Computed values

r2SCAN gives an H-occupied O vacancy in amorphous In-Ti oxide with In:Ti = 5:1 (charge state -1, H bonded to Ti (1.88 Å) and In (1.89 Å), closest O 2.35 Å away from H) (remark: a learned potential made the glass; this method's wavenumbers just missed their lab check) a highest H vibrational frequency in the harmonic approximation of 1424 cm-1 and a Bader charge of H of -0.49 e.